First-principles data

r2SCAN+rVV10 gives a BaSiN2(010)/Cu3NbS4(110) junction a d_min (film–substrate) of 1.96 Å.

r2SCAN+rVV10 gives the Sr-terminated SrHfO3(101) (orthorhombic perovskite type)/RuAl(110) interface (remark: this method failed a lab check: a work of adhesion's change between two substrates) a W_sep of 1.11 J/m^2, an effective work of adhesion min(W_sep, 2γ_metal) of 1.11 J/m^2 and a Young's contact angle of 126 deg.

r²SCAN predicts that phosphorus substituted for nitrogen at the interface of AlN grown on GaN(0001) (2.85×10¹⁴ per cm²) has a ΔE (substituting for N in bulk GaN, relative to the main interface site) of 0.00 eV, a relative energy (N-site substitution in the 6th GaN atomic layer vs. main interfacial site) of 0.00 eV, a total energy with the impurity replacing N in the fourth atomic layer of GaN minus that with it at the main interface site of 0.00 eV, a relative energy (N site in the 2nd atomic layer of GaN vs. main interface site) of 0.00 eV and a ΔE (substituting for N in bulk AlN, relative to the main interface site) of 1.51 eV.

r2SCAN with HSE06 band edges gives the Dy–Ga2AsP(001) interface (remark: this method failed a lab check: a barrier's change between two contacts on one III–V crystal; this method failed a lab check: a barrier's change between two nitrides or other such compounds on Si or Ge; 4f levels left out) an n-SBH of 0.81 eV and a p-SBH of 1.00 eV.

r²SCAN predicts that Co3Tl on amorphous ZrO2 (remark: a learned potential made the glass; this method failed a lab check: effective work function on HfO₂) has an EWF of 4.167 eV.

r2SCAN+rVV10 with HSE06 band edges gives I4/mmm In(001) on P-4m2 Ga2AsP(100) [zincblende (110)] (remark: this method failed a lab check: a barrier's change between two metals on one substrate) an n-SBH of 1.18 eV and a p-SBH of 0.58 eV.

r²SCAN predicts that the BaSi–Si(111) interface, with segregated Zr has an interfacial energy γ of 0.27 J/m^2.

r2SCAN+rVV10 predicts that a MnSb(10-11)/BaH2(001) junction (remark: this method failed a lab check: work of separation) has a W_sep of 1.37 J/m^2.